At the r2SCAN meta-GGA level, Te2Ta2O9 (space group Fdd2) (remark: doubtful: it includes the strain energy of another functional's geometry) shows a formation energy of -2.12 eV/atom.
At the DFT (PBE) level, ordered Ba0.5Sr0.5O (space group R-3m, #166) (-1.5% biaxial strain in the (0001) plane) shows an energy relative to the unstrained cell of 4.399 meV/atom and a mean in-plane stress, positive in tension of -2.296 GPa.